Relaxed structures from a DFT study of S on Zn's site at the S core of the 30° Shockley partial in ZnS (F-43m)

They can include metastable forms and reference structures, such as a clean host or a free molecule. Learned potentials proposed many of the starting structures, and made any amorphous part.

The defect in the dipole's cell (S289Zn287, charge +3, net moment 1 μB), relaxed in r2SCAN:
576
Lattice="20.4859 -18.6917 0.9476 19.2474 18.6917 -1.1336 0 0 15.2456" pbc="T T T"
Zn 12.674 9.708 -0.46
Zn 25.889 9.733 -0.536
S 12.696 12.058 -0.461
S 25.878 12.055 -0.498
S 21.543 5.832 -0.365
Zn 17.114 6.592 -0.361
Zn 23.724 6.627 -0.427
S 17.099 8.929 -0.399
S 23.702 8.95 -0.448
Zn 19.3 9.712 -0.396
S 19.316 12.05 -0.38
Zn 14.914 12.815 -0.39
Zn 21.512 12.838 -0.41
Zn 21.605 3.506 -0.279
S 21.566 15.178 -0.349
Zn 17.185 15.946 -0.304
S 24.011 -0.396 -0.076
Zn 13.113 0.411 -0.059
Zn 19.599 0.391 -0.091
Zn 26.145 0.442 -0.108
S 21.999 -3.495 0.092
Zn 17.574 -2.727 0.092
Zn 24.197 -2.733 0.114
S 10.976 -0.669 0.132
S 15.386 -3.519 0.17
S 28.751 -3.43 0.218
Zn 28.737 -5.812 0.307
S 13.263 -6.653 0.367
Zn 11.019 -3.028 0.361
Zn 8.829 -5.913 0.536
Zn 30.993 -2.766 0.539
S 8.804 -3.576 0.603
S 35.452 -3.532 0.625
Zn 4.513 -2.728 0.728
S 4.657 -0.38 0.849
S 31.185 -0.391 0.809
S 37.799 -0.404 0.758
Zn 35.623 0.39 0.802
Zn 2.449 0.417 0.912
S 35.763 2.719 0.981
Zn 4.842 3.557 1.101
Zn 31.473 3.6 1.11
S 31.451 5.897 1.177
Zn 29.254 0.629 1.315
S 9.423 2.66 1.288
S 29.256 2.875 1.346
Zn 7.12 6.639 1.258
S 11.581 5.816 1.416
Zn 27.017 6.677 1.351
S 27.008 8.987 1.36
Zn 24.793 12.84 1.424
Zn 11.632 3.479 1.478
S 24.846 5.857 1.476
Zn 13.792 6.593 1.497
Zn 20.43 6.61 1.54
S 13.784 8.934 1.454
S 20.407 8.94 1.509
Zn 15.994 9.704 1.504
Zn 22.599 9.727 1.466
S 16.014 12.046 1.515
S 22.602 12.059 1.489
Zn 18.22 12.826 1.53
S 16.105 2.717 1.606
S 22.723 2.721 1.636
Zn 18.304 3.498 1.634
Zn 24.879 3.541 1.555
S 18.236 5.827 1.551
S 18.276 15.166 1.593
Zn 20.48 15.964 1.571
S 20.709 -0.394 1.831
S 27.319 -0.376 1.825
Zn 9.726 0.403 1.814
Zn 16.32 0.398 1.819
Zn 22.882 0.398 1.813
S 14.133 -0.405 1.871
S 23.119 -15.944 2.022
S 18.676 -3.499 2.008
S 25.353 -3.477 2.038
Zn 20.87 -2.725 1.986
Zn 18.721 -15.169 2.057
S 18.772 -12.838 2.128
S 25.385 -12.808 2.117
Zn 20.976 -12.047 2.1
S 20.992 -9.712 2.121
Zn 23.195 -8.933 2.126
S 23.186 -6.591 2.091
Zn 18.751 -5.833 2.092
Zn 25.391 -5.829 2.127
Zn 14.291 -2.737 2.07
Zn 27.564 -2.742 2.086
Zn 14.414 -12.04 2.212
S 27.626 -9.708 2.194
Zn 16.591 -8.941 2.168
S 16.554 -6.611 2.153
S 29.852 -6.587 2.231
S 14.392 -9.723 2.254
Zn 29.839 -8.949 2.285
Zn 12.161 -5.912 2.288
S 12.133 -3.586 2.272
Zn 9.966 -8.96 2.381
S 9.952 -6.64 2.423
Zn 32.078 -5.864 2.388
S 32.118 -3.506 2.447
Zn 34.359 -2.76 2.533
S 5.566 -3.519 2.624
Zn 7.744 -2.727 2.554
S 34.499 -0.414 2.696
Zn 32.364 0.431 2.735
Zn 38.907 0.399 2.67
S 1.365 -0.387 2.812
S 7.801 -0.415 2.772
Zn 5.69 0.481 2.78
Zn 34.707 3.528 2.896
S 32.493 2.741 2.999
S 5.96 2.782 2.999
Zn 8.216 3.515 3.115
Zn 30.351 6.667 3.096
S 8.231 5.849 3.167
S 28.142 5.925 3.244
Zn 28.116 3.636 3.263
Zn 10.455 6.596 3.307
S 10.459 8.949 3.255
Zn 25.896 9.748 3.277
S 25.894 12.07 3.313
S 12.786 2.72 3.42
S 14.916 5.832 3.417
S 21.547 5.835 3.448
Zn 23.728 6.632 3.385
S 17.101 8.937 3.414
S 23.709 8.956 3.365
Zn 12.674 9.706 3.353
Zn 19.302 9.717 3.416
S 12.696 12.056 3.351
S 19.315 12.053 3.433
Zn 14.914 12.814 3.421
Zn 21.511 12.842 3.404
S 26.002 2.749 3.465
Zn 14.992 3.503 3.502
Zn 21.607 3.509 3.534
Zn 17.121 6.603 3.452
S 21.559 15.179 3.469
Zn 17.185 15.946 3.505
S 19.425 2.718 3.554
S 17.408 -0.392 3.744
S 24.01 -0.395 3.735
Zn 19.593 0.394 3.723
Zn 26.144 0.444 3.702
S 10.924 -0.428 3.755
Zn 13.057 0.426 3.778
Zn 22.011 -15.159 3.932
S 21.998 -3.494 3.903
Zn 17.565 -2.721 3.907
Zn 24.196 -2.732 3.925
S 19.804 -15.96 3.954
S 22.073 -12.825 4.001
Zn 17.688 -12.05 4.04
Zn 24.279 -12.037 4.025
S 24.307 -9.697 4.036
Zn 19.888 -8.939 4.027
S 19.862 -6.603 3.999
S 26.526 -6.574 4.045
Zn 22.061 -5.832 3.99
S 15.377 -3.504 3.986
S 28.752 -3.429 4.029
S 15.485 -12.841 4.106
S 17.687 -9.72 4.068
Zn 26.517 -8.927 4.09
Zn 15.45 -5.836 4.06
Zn 28.738 -5.81 4.12
Zn 10.99 -2.731 4.138
Zn 13.289 -8.956 4.169
S 13.263 -6.634 4.188
S 11.084 -9.714 4.269
Zn 8.847 -5.874 4.344
S 8.837 -3.551 4.407
S 35.452 -3.533 4.436
Zn 30.994 -2.765 4.351
Zn 4.503 -2.707 4.549
S 31.187 -0.391 4.62
S 37.799 -0.405 4.566
Zn 35.623 0.39 4.611
S 4.63 -0.368 4.678
Zn 2.444 0.422 4.739
Zn 8.987 0.4 4.753
S 35.762 2.718 4.791
Zn 4.834 3.544 4.909
Zn 31.475 3.599 4.921
S 9.313 2.708 5.036
S 31.453 5.896 4.985
Zn 29.255 0.629 5.125
Zn 7.114 6.638 5.062
S 29.257 2.875 5.155
S 11.558 5.788 5.229
Zn 27.018 6.677 5.161
S 27.012 8.986 5.169
Zn 24.798 12.849 5.231
Zn 11.57 3.432 5.271
S 24.848 5.856 5.287
Zn 13.771 6.575 5.31
S 13.775 8.922 5.266
S 20.408 8.941 5.32
Zn 15.985 9.697 5.316
Zn 22.6 9.729 5.276
S 16.008 12.04 5.328
S 22.606 12.061 5.299
Zn 18.214 12.822 5.341
S 16.11 2.718 5.428
S 22.723 2.72 5.448
Zn 24.879 3.54 5.366
S 18.236 5.828 5.364
Zn 20.43 6.611 5.352
S 18.267 15.162 5.406
Zn 20.469 15.963 5.383
Zn 18.307 3.498 5.451
S 20.707 -0.395 5.642
S 27.319 -0.376 5.634
Zn 16.301 0.396 5.641
Zn 22.88 0.397 5.624
S 14.117 -0.397 5.699
S 23.105 -15.939 5.834
S 18.674 -3.499 5.819
S 25.353 -3.476 5.849
Zn 20.868 -2.725 5.798
Zn 18.721 -15.169 5.867
S 18.773 -12.839 5.937
S 25.383 -12.814 5.93
Zn 20.977 -12.048 5.912
S 20.992 -9.712 5.931
Zn 23.196 -8.933 5.939
S 23.186 -6.592 5.902
Zn 18.751 -5.832 5.903
Zn 25.39 -5.828 5.939
Zn 14.26 -2.726 5.885
Zn 27.564 -2.741 5.897
Zn 14.415 -12.038 6.022
S 27.624 -9.708 6.002
Zn 16.592 -8.937 5.978
S 16.554 -6.608 5.963
S 29.852 -6.59 6.042
S 12.081 -3.51 6.049
S 14.394 -9.721 6.062
Zn 29.838 -8.953 6.096
Zn 12.14 -5.839 6.081
Zn 9.972 -8.96 6.185
S 9.958 -6.645 6.223
Zn 32.078 -5.866 6.2
S 32.119 -3.507 6.259
Zn 7.782 -2.755 6.345
Zn 34.36 -2.761 6.345
S 5.58 -3.511 6.435
S 34.501 -0.414 6.508
Zn 32.366 0.431 6.547
Zn 38.895 0.401 6.484
S 1.346 -0.389 6.628
S 7.888 -0.423 6.574
Zn 5.714 0.422 6.607
Zn 34.708 3.526 6.707
S 5.939 2.746 6.809
S 32.493 2.741 6.81
Zn 8.171 3.516 6.915
Zn 30.352 6.661 6.904
S 8.216 5.852 6.973
Zn 28.117 3.633 7.074
S 28.142 5.922 7.054
Zn 10.444 6.586 7.118
S 10.456 8.941 7.067
Zn 25.891 9.733 7.085
S 25.885 12.051 7.121
S 12.742 2.69 7.217
S 14.9 5.814 7.227
Zn 23.725 6.625 7.196
S 17.094 8.927 7.224
S 23.704 8.947 7.175
Zn 12.67 9.701 7.165
Zn 19.295 9.71 7.225
S 19.309 12.046 7.243
S 12.694 12.052 7.163
Zn 14.912 12.811 7.234
Zn 21.506 12.835 7.211
S 26.001 2.747 7.276
Zn 14.952 3.481 7.305
Zn 21.605 3.504 7.347
S 21.543 5.83 7.259
Zn 17.106 6.591 7.261
S 21.55 15.172 7.276
Zn 17.184 15.944 7.32
S 19.424 2.714 7.369
S 24.011 -0.397 7.545
Zn 19.59 0.389 7.535
Zn 26.144 0.442 7.513
S 17.404 -0.395 7.56
Zn 12.985 0.392 7.57
Zn 22.005 -15.156 7.744
S 21.999 -3.496 7.713
Zn 17.557 -2.724 7.715
Zn 24.196 -2.734 7.737
S 19.798 -15.959 7.767
S 22.072 -12.824 7.815
Zn 24.28 -12.04 7.837
S 24.307 -9.7 7.848
Zn 19.89 -8.942 7.839
S 19.863 -6.607 7.809
Zn 22.062 -5.835 7.802
S 15.366 -3.505 7.793
S 28.751 -3.429 7.84
S 15.486 -12.843 7.915
Zn 17.69 -12.053 7.851
S 17.688 -9.723 7.877
Zn 26.517 -8.928 7.9
S 26.525 -6.575 7.856
Zn 15.443 -5.836 7.867
Zn 28.738 -5.811 7.93
Zn 13.285 -8.946 7.969
S 13.25 -6.621 7.974
Zn 11.008 -2.801 8.005
S 11.085 -9.722 8.075
Zn 8.843 -5.918 8.143
S 8.843 -3.609 8.2
S 35.45 -3.535 8.249
Zn 30.994 -2.766 8.161
S 11.021 -0.545 8.212
Zn 4.495 -2.717 8.353
S 31.187 -0.391 8.431
S 37.798 -0.406 8.385
Zn 35.622 0.389 8.426
S 4.614 -0.382 8.492
Zn 2.436 0.423 8.541
Zn 8.992 0.409 8.519
S 35.762 2.718 8.604
Zn 4.833 3.532 8.719
Zn 31.473 3.598 8.732
S 9.287 2.714 8.818
S 31.45 5.895 8.798
Zn 29.254 0.627 8.936
Zn 7.111 6.638 8.875
S 29.256 2.873 8.967
S 11.552 5.777 9.04
Zn 27.015 6.666 8.971
S 27.007 8.974 8.981
Zn 24.785 12.82 9.035
Zn 11.537 3.414 9.067
S 24.844 5.85 9.099
Zn 13.762 6.568 9.12
S 13.773 8.916 9.078
S 20.399 8.932 9.13
Zn 15.982 9.693 9.127
Zn 22.591 9.717 9.085
S 16.008 12.037 9.139
S 22.593 12.046 9.109
S 16.093 2.708 9.234
Zn 24.878 3.535 9.178
S 18.227 5.82 9.173
Zn 20.422 6.602 9.161
Zn 18.214 12.82 9.153
S 18.271 15.161 9.219
Zn 20.474 15.96 9.194
S 22.723 2.716 9.26
Zn 18.293 3.491 9.259
S 27.319 -0.378 9.446
Zn 22.884 0.394 9.434
S 14.121 -0.409 9.54
S 20.711 -0.399 9.45
Zn 16.304 0.389 9.459
S 23.099 -15.942 9.646
S 18.676 -3.505 9.623
Zn 20.868 -2.729 9.606
Zn 18.722 -15.17 9.683
S 25.382 -12.824 9.741
Zn 20.979 -12.05 9.727
S 20.993 -9.714 9.745
S 23.186 -6.594 9.714
Zn 18.75 -5.837 9.711
S 25.353 -3.48 9.661
Zn 14.28 -2.733 9.706
Zn 27.564 -2.744 9.708
S 18.773 -12.839 9.751
Zn 14.413 -12.042 9.828
S 27.622 -9.707 9.814
Zn 16.59 -8.944 9.785
Zn 23.198 -8.936 9.752
S 16.553 -6.615 9.765
Zn 25.392 -5.833 9.753
S 14.39 -9.725 9.861
Zn 29.836 -8.952 9.904
S 29.851 -6.59 9.853
Zn 12.154 -5.905 9.905
S 12.119 -3.581 9.908
Zn 9.971 -8.992 9.995
S 9.962 -6.68 10.026
Zn 32.077 -5.867 10.011
S 32.117 -3.508 10.07
Zn 7.737 -2.758 10.072
S 5.554 -3.546 10.239
Zn 34.358 -2.761 10.157
S 7.828 -0.49 10.247
S 34.498 -0.414 10.32
Zn 38.903 0.399 10.299
S 1.359 -0.391 10.445
Zn 5.751 0.418 10.402
Zn 32.363 0.431 10.359
Zn 34.706 3.527 10.519
S 5.942 2.742 10.618
S 32.492 2.741 10.622
Zn 8.181 3.492 10.729
Zn 30.349 6.657 10.721
S 8.217 5.849 10.781
Zn 28.116 3.629 10.886
S 28.139 5.918 10.867
Zn 10.438 6.592 10.922
S 10.456 8.948 10.875
Zn 25.885 9.719 10.897
S 25.876 12.038 10.932
S 12.721 2.682 11.036
S 14.899 5.807 11.036
Zn 23.721 6.62 11.007
S 17.094 8.924 11.035
S 23.697 8.942 10.986
Zn 12.671 9.703 10.974
Zn 19.295 9.708 11.037
S 12.694 12.054 10.973
Zn 14.912 12.812 11.044
Zn 21.507 12.834 11.021
S 26.001 2.745 11.088
Zn 14.942 3.473 11.113
S 21.539 5.827 11.07
Zn 17.105 6.587 11.071
S 19.311 12.046 11.055
S 21.56 15.173 11.092
Zn 17.183 15.945 11.13
S 19.421 2.712 11.177
Zn 21.602 3.502 11.156
Zn 19.604 0.389 11.344
Zn 26.145 0.44 11.325
S 17.423 -0.405 11.365
S 24.011 -0.398 11.357
Zn 13.021 0.414 11.417
S 21.998 -3.497 11.524
Zn 17.574 -2.733 11.526
Zn 24.196 -2.735 11.547
S 19.804 -15.96 11.582
Zn 22.013 -15.161 11.562
S 22.076 -12.828 11.63
Zn 24.287 -12.045 11.648
Zn 19.887 -8.942 11.649
S 19.861 -6.607 11.62
Zn 22.061 -5.835 11.612
S 15.389 -3.528 11.602
S 15.483 -12.842 11.726
Zn 17.687 -12.053 11.662
S 17.684 -9.723 11.688
S 24.309 -9.704 11.661
Zn 26.522 -8.939 11.72
S 26.526 -6.583 11.671
Zn 15.455 -5.859 11.678
Zn 28.737 -5.813 11.742
S 28.75 -3.431 11.652
Zn 13.29 -8.985 11.781
S 13.269 -6.667 11.79
Zn 10.989 -2.915 11.814
S 10.762 -0.531 11.78
S 11.08 -9.726 11.897
Zn 8.841 -5.971 11.936
S 8.821 -3.656 11.942
Zn 30.992 -2.767 11.973
S 35.45 -3.534 12.06
Zn 4.508 -2.739 12.162
S 31.186 -0.392 12.243
S 37.796 -0.406 12.194
Zn 35.621 0.39 12.236
S 4.658 -0.388 12.311
Zn 2.451 0.416 12.353
S 35.761 2.72 12.415
Zn 4.853 3.545 12.517
Zn 31.473 3.597 12.545
S 9.321 2.795 12.621
S 31.449 5.894 12.613
Zn 29.254 0.627 12.75
Zn 7.138 6.609 12.701
S 29.256 2.873 12.78
S 11.575 5.832 12.849
Zn 27.015 6.667 12.784
S 27.005 8.977 12.794
Zn 24.797 12.833 12.848
Zn 11.521 3.492 12.869
S 24.844 5.852 12.91
Zn 13.787 6.591 12.931
S 13.783 8.934 12.888
S 20.404 8.938 12.942
Zn 15.992 9.702 12.938
Zn 22.597 9.726 12.897
S 22.605 12.06 12.92
S 16.095 2.705 13.039
Zn 24.878 3.536 12.989
S 18.229 5.821 12.983
Zn 20.425 6.606 12.973
S 16.012 12.043 12.95
Zn 18.218 12.823 12.965
S 18.272 15.163 13.029
Zn 20.473 15.963 13.005
S 22.722 2.717 13.07
Zn 18.296 3.492 13.068
Zn 16.322 0.388 13.249
Zn 22.886 0.395 13.247
S 14.136 -0.433 13.298
S 20.714 -0.398 13.264
S 27.318 -0.378 13.258
S 18.681 -3.506 13.44
Zn 20.873 -2.728 13.419
S 23.121 -15.946 13.464
Zn 18.72 -15.169 13.493
Zn 20.976 -12.048 13.535
S 23.185 -6.593 13.525
Zn 18.753 -5.839 13.525
S 25.352 -3.479 13.472
Zn 14.297 -2.764 13.504
Zn 27.563 -2.744 13.52
S 18.771 -12.838 13.562
S 25.393 -12.82 13.558
Zn 14.414 -12.047 13.644
S 20.99 -9.713 13.555
S 27.629 -9.727 13.634
Zn 16.591 -8.947 13.601
Zn 23.195 -8.934 13.56
S 16.556 -6.618 13.585
Zn 25.39 -5.831 13.562
S 9.909 0.172 13.569
S 14.393 -9.731 13.684
Zn 29.837 -8.954 13.716
S 29.851 -6.591 13.665
Zn 12.159 -5.955 13.701
S 12.133 -3.625 13.679
S 8.011 -0.524 13.725
Zn 9.964 -8.978 13.816
Zn 32.077 -5.866 13.822
S 9.944 -6.657 13.857
S 32.117 -3.507 13.882
Zn 7.833 -2.906 13.878
Zn 34.358 -2.761 13.968
S 5.603 -3.511 14.051
S 34.499 -0.414 14.131
Zn 38.901 0.401 14.106
S 1.356 -0.389 14.248
Zn 32.364 0.431 14.17
Zn 5.563 0.56 14.208
Zn 34.706 3.526 14.332
S 32.492 2.74 14.434
S 5.994 2.78 14.444
Zn 8.285 3.466 14.541
Zn 30.349 6.663 14.532
S 8.239 5.818 14.633
Zn 28.116 3.633 14.698
S 28.14 5.922 14.68
Zn 10.451 6.601 14.739
S 10.458 8.952 14.691
S 12.736 2.68 14.828
S 14.907 5.813 14.848
S 26.001 2.748 14.9
Zn 14.957 3.48 14.923
S 19.424 2.715 14.986
S 17.416 -0.399 15.172
S 19.805 -15.958 15.39
Zn 22.012 -15.159 15.368
S 22.074 -12.826 15.437
S 19.862 -6.605 15.434
Zn 22.062 -5.834 15.424
S 15.484 -12.843 15.541
Zn 17.688 -12.052 15.475
Zn 24.28 -12.037 15.455
S 17.686 -9.722 15.503
S 24.307 -9.698 15.469
Zn 19.887 -8.94 15.462
Zn 26.52 -8.933 15.523
S 26.526 -6.578 15.479
Zn 15.452 -5.853 15.493
Zn 13.29 -8.974 15.601
S 11.081 -9.718 15.71
